Computed values

The reaction Ru(dmpd)2 → Ru(dmpd)* + dmpd* (Ru(dmpd)2 = bis(2,4-dimethylpentadienyl)ruthenium) on amorphous HfO2 film surface with an areal OH density of 6.7/nm² (surface cell area 1.19 nm², p = 10 Pa) was studied in transition-state theory on ωB97M-V//r2SCAN+rVV10 (remark: r2SCAN+rVV10 missed its lab check on sticking probabilities; a lower path may exist; crowded by its periodic images; one patch of a glass that a learned potential made; other bonds change too; the product can fall back, so it assumes a further step that takes 1 s; the saddle may be that of another motion; with estimated vibrations), where its log₁₀ of the net reaction rate per surface site (s⁻¹) at 150 °C, side reactions ignored equals -31.3, its log₁₀ of the net reaction rate per surface site (s⁻¹) at 250 °C, side reactions ignored equals -25.5, its log₁₀ of the net reaction rate per surface site (s⁻¹) at 350 °C, side reactions ignored equals -22.9 and its log₁₀ of the net reaction rate per surface site (s⁻¹) at 450 °C, side reactions ignored equals -21.8. The reaction Hf(NO3)4 → HfN4O12* (with its ring open) at a full inhibitor layer of butanethiol (bound by BuSH → C4H9* + S* + ½ H2; 2.7 per nm²), less one molecule per cell, on pristine W(110) (surface cell area 1.48 nm², p = 10 Pa) was studied in transition-state theory on rev-vdW-DF2//r2SCAN+rVV10 (remark: not checked against measurements; a higher saddle may lie on the way; an upper limit; with estimated vibrations), where its log₁₀ of the net reaction rate per surface site (s⁻¹) at 150 °C, side reactions ignored equals 4.1, its log₁₀ of the net reaction rate per surface site (s⁻¹) at 250 °C, side reactions ignored equals 4.0 and its log₁₀ of the net reaction rate per surface site (s⁻¹) at 350 °C, side reactions ignored equals 4.0. The reaction [C4H9O3P]H* + Ru(EtCp)2 → [C4H9O3P]Ru(EtCp)* + EtCpH (Ru(EtCp)2 = bis(ethylcyclopentadienyl)ruthenium) at a full inhibitor layer of butylphosphonic acid (bound by BuPO3H2 + OH* → PC4H10O3* + H2O; 3.4 per nm²) on amorphous SiO2 film surface with an areal OH density of 4.1/nm² (surface cell area 1.45 nm², p = 10 Pa) was studied in transition-state theory on r2SCAN+rVV10 (remark: not checked against measurements; an upper limit; assumes that the by-product leaves freely; from a constrained structure, not a true saddle; one patch of a glass that a learned potential made; the final products' energy is unknown; the slab has a lower form; with estimated vibrations), where its log₁₀ of the net reaction rate per surface site (s⁻¹) at 150 °C, side reactions ignored equals -29.7, its log₁₀ of the net reaction rate per surface site (s⁻¹) at 250 °C, side reactions ignored equals -24.6 and its log₁₀ of the net reaction rate per surface site (s⁻¹) at 350 °C, side reactions ignored equals -21.2. Within transition-state theory on HSE06-D3(BJ)//r2SCAN+rVV10, the reaction N-[C2H6ClSi]* + Hf(NMe2)4 → N-Hf(NMe2)3* + [C2H6ClSi]NMe2 (Hf(NMe2)4 = tetrakis(dimethylamido)hafnium) at a full inhibitor layer of dichlorodimethylsilane (bound by SiMe2Cl2 + H* → SiC2H6Cl* + HCl; 2.6 per nm²) on amorphous Si3N4 with 4.3 NH2 and 4.3 NH per nm² (1.16 nm² cell, gas at 10 Pa) (remark: not checked against measurements; from a constrained structure, not a true saddle; its edge-sharing tetrahedra may be unusually reactive; one patch of a glass that a learned potential made; the final products' energy is unknown; the slab has a lower form; with estimated vibrations) is found to have a log₁₀ of the net reaction rate per surface site (s⁻¹) at 150 °C, side reactions ignored of -56.4, a log₁₀ of the net reaction rate per surface site (s⁻¹) at 250 °C, side reactions ignored of -46.9 and a log₁₀ of the net reaction rate per surface site (s⁻¹) at 350 °C, side reactions ignored of -40.5. Within transition-state theory on r2SCAN+rVV10, the reaction [C4H9S]* + Ru(EtCp)2 → EtCp* + [C4H9S]Ru(EtCp) (Ru(EtCp)2 = bis(ethylcyclopentadienyl)ruthenium) at a full inhibitor layer of butanethiol (bound by BuSH + OH* → C4H9S* + H2O; 3.0 per nm²) on hydroxylated m-ZrO2(-111), bridging OH coverage 4.5 nm⁻² (surface cell area 1.33 nm², p = 10 Pa) (remark: not checked against measurements; no saddle was found; the products lie above the transition state; with estimated vibrations) is found to have a log₁₀ of the net reaction rate per surface site (s⁻¹) at 150 °C, side reactions ignored of -32.2, a log₁₀ of the net reaction rate per surface site (s⁻¹) at 250 °C, side reactions ignored of -25.2 and a log₁₀ of the net reaction rate per surface site (s⁻¹) at 350 °C, side reactions ignored of -20.5. Within transition-state theory on optB88-vdW//r2SCAN+rVV10, the reaction HfI4 → HfI3* + I* at a full inhibitor layer of ethanol (bound by EtOH → C2H5O* + ½ H2; 5.7 per nm²) on pristine Ru(0001) (surface cell area 1.57 nm², p = 10 Pa) (remark: not checked against measurements; a product has no bond to the surface, and might desorb; from a constrained structure, not a true saddle; includes a rearrangement of the surface; other bonds change too; the inhibitors move aside, over an unknown barrier; the top may be a constrained point on the way into the layer; with estimated vibrations) is found to have a log₁₀ of the net reaction rate per surface site (s⁻¹) at 150 °C, side reactions ignored of -8.5, a log₁₀ of the net reaction rate per surface site (s⁻¹) at 250 °C, side reactions ignored of -7.0 and a log₁₀ of the net reaction rate per surface site (s⁻¹) at 350 °C, side reactions ignored of -6.0. The reaction HfCpCl3 → Hf(C5H5)Cl2* + Cl* (HfCpCl3 = trichloro(cyclopentadienyl)hafnium) at a full inhibitor layer of butanethiol (bound by BuSH → C4H9S* + ½ H2; 6.1 per nm²) on pristine Cu(111) (surface cell area 1.48 nm², p = 10 Pa) was studied in transition-state theory on optB88-vdW//r2SCAN+rVV10 (remark: not checked against measurements; a surface atom is drawn up, over an unknown barrier; from a constrained structure, not a true saddle; its electronic state is in doubt; the final products' energy is unknown; with estimated vibrations), where its log₁₀ of the net reaction rate per surface site (s⁻¹) at 150 °C, side reactions ignored equals -37.5, its log₁₀ of the net reaction rate per surface site (s⁻¹) at 250 °C, side reactions ignored equals -30.6 and its log₁₀ of the net reaction rate per surface site (s⁻¹) at 350 °C, side reactions ignored equals -25.8. Within transition-state theory on rev-vdW-DF2//r2SCAN+rVV10, the reaction Ru(tmm)(CO)3 → Ru(tmm)(CO)2* + CO (Ru(tmm)(CO)3 = tricarbonyl(trimethylenemethane)ruthenium) at a full inhibitor layer of aniline (bound by aniline + OH* → C6H6N* + H2O; 4.2 per nm²) on Cu2O(100) with 5.6 bridging OH per 100 Å² (model for the native oxide on copper) (surface cell area 1.43 nm², p = 10 Pa) (remark: not checked against measurements; from a constrained structure, not a true saddle; the final products' energy is unknown; with estimated vibrations) is found to have a log₁₀ of the net reaction rate per surface site (s⁻¹) at 150 °C, side reactions ignored of -48.8, a log₁₀ of the net reaction rate per surface site (s⁻¹) at 250 °C, side reactions ignored of -39.7 and a log₁₀ of the net reaction rate per surface site (s⁻¹) at 350 °C, side reactions ignored of -33.5. Within transition-state theory on optB88-vdW//r2SCAN+rVV10, the reaction O-[C3H9Si]* + MoCl5 → O-MoCl4* + [C3H9Si]Cl at a full inhibitor layer of (dimethylamino)trimethylsilane (bound by SiMe3(NMe2) + H* → SiC3H9* + C2H7N; 3.9 per nm²), less one molecule per cell, on amorphous Ta2O5 with 4.7 OH per nm² (1.27 nm² cell, gas at 10 Pa) (remark: not checked against measurements; one patch of a glass that a learned potential made; the slab has a lower form; with estimated vibrations) is found to have a log₁₀ of the net reaction rate per surface site (s⁻¹) at 250 °C, side reactions ignored of -18.2, a log₁₀ of the net reaction rate per surface site (s⁻¹) at 400 °C, side reactions ignored of -14.1 and a log₁₀ of the net reaction rate per surface site (s⁻¹) at 550 °C, side reactions ignored of -11.5. The reaction WF6 → WF5* + F* on bare Mo(110) (1.12 nm² cell, gas at 10 Pa) was studied in transition-state theory on r2SCAN+rVV10 (remark: this method missed its lab check on sticking probabilities; a higher saddle may lie on the way; a lower path may exist; the adsorbed molecule has a nearly broken bond; the product can fall back, so it assumes a further step that takes 1 s), where its log₁₀ of the net reaction rate per surface site (s⁻¹) at 150 °C, side reactions ignored equals 2.5, its log₁₀ of the net reaction rate per surface site (s⁻¹) at 250 °C, side reactions ignored equals 2.1, its log₁₀ of the net reaction rate per surface site (s⁻¹) at 350 °C, side reactions ignored equals 1.8 and its log₁₀ of the net reaction rate per surface site (s⁻¹) at 450 °C, side reactions ignored equals 1.5. Within transition-state theory on optB88-vdW//r2SCAN+rVV10, the reaction H2 → H* + H* (on the surface's metal atoms) on bare TiN(100) slab (surface cell area 1.16 nm², p = 10 Pa) (remark: r2SCAN+rVV10 missed its lab check on barriers; assumes that the H is carried off) is found to have a log₁₀ of the net reaction rate per surface site (s⁻¹) at 150 °C, side reactions ignored of -9.8, a log₁₀ of the net reaction rate per surface site (s⁻¹) at 250 °C, side reactions ignored of -7.3, a log₁₀ of the net reaction rate per surface site (s⁻¹) at 350 °C, side reactions ignored of -5.6 and a log₁₀ of the net reaction rate per surface site (s⁻¹) at 450 °C, side reactions ignored of -4.4. The reaction O-[C3H9Si]* + Ru(EtCp)2 → O-Ru(EtCp)* + [C3H9Si]EtCp (Ru(EtCp)2 = bis(ethylcyclopentadienyl)ruthenium) at a full inhibitor layer of (dimethylamino)trimethylsilane (bound by SiMe3(NMe2) + H* → SiC3H9* + C2H7N; 2.7 per nm²) on amorphous Al2O3 with 7.2 OH per nm² (1.11 nm² cell, gas at 10 Pa) was studied in transition-state theory on ωB97M-V//r2SCAN+rVV10 (remark: not checked against measurements; a higher saddle may lie on the way; from a constrained structure, not a true saddle; one patch of a glass that a learned potential made; the slab has a lower form; with estimated vibrations), where its log₁₀ of the net reaction rate per surface site (s⁻¹) at 150 °C, side reactions ignored equals -43.6, its log₁₀ of the net reaction rate per surface site (s⁻¹) at 250 °C, side reactions ignored equals -35.5 and its log₁₀ of the net reaction rate per surface site (s⁻¹) at 350 °C, side reactions ignored equals -30.1. Within transition-state theory on optB88-vdW//r2SCAN+rVV10, the reaction [C2H3O2]* + Ru(tmm)(CO)3 → [C2H3O2]Ru(tmm)(CO)2* + CO (Ru(tmm)(CO)3 = tricarbonyl(trimethylenemethane)ruthenium) at a full inhibitor layer of acetic acid (bound by AcOH + OH* → C2H3O2* + H2O; 5.7 per nm²), less one molecule per cell, on w-CoO(0001) with a bridging OH density of 5.7 × 10¹⁴ cm⁻² (Co native oxide model) (surface cell area 1.40 nm², p = 10 Pa) (remark: not checked against measurements; an unconfirmed saddle; this method nearly closes the oxide's gap; with estimated vibrations) is found to have a log₁₀ of the net reaction rate per surface site (s⁻¹) at 150 °C, side reactions ignored of -25.1, a log₁₀ of the net reaction rate per surface site (s⁻¹) at 250 °C, side reactions ignored of -20.5 and a log₁₀ of the net reaction rate per surface site (s⁻¹) at 350 °C, side reactions ignored of -17.4. Within transition-state theory on optB88-vdW//r2SCAN+rVV10, the reaction Ru(tmm)(CO)3 → Ru(CO)3* + tmm* (Ru(tmm)(CO)3 = tricarbonyl(trimethylenemethane)ruthenium) at a full inhibitor layer of bis(dimethylamino)dimethylsilane (bound by SiMe2(NMe2)2 → SiC4H12N* + C2H6N*; 1.3 per nm²), less one molecule per cell, on clean C54-TiSi2(001) surface (surface cell area 1.57 nm², p = 10 Pa) (remark: not checked against measurements; an upper limit; other bonds change too; the slab has a lower form; with estimated vibrations) is found to have a log₁₀ of the net reaction rate per surface site (s⁻¹) at 150 °C, side reactions ignored of 4.2, a log₁₀ of the net reaction rate per surface site (s⁻¹) at 250 °C, side reactions ignored of 4.2 and a log₁₀ of the net reaction rate per surface site (s⁻¹) at 350 °C, side reactions ignored of 4.1.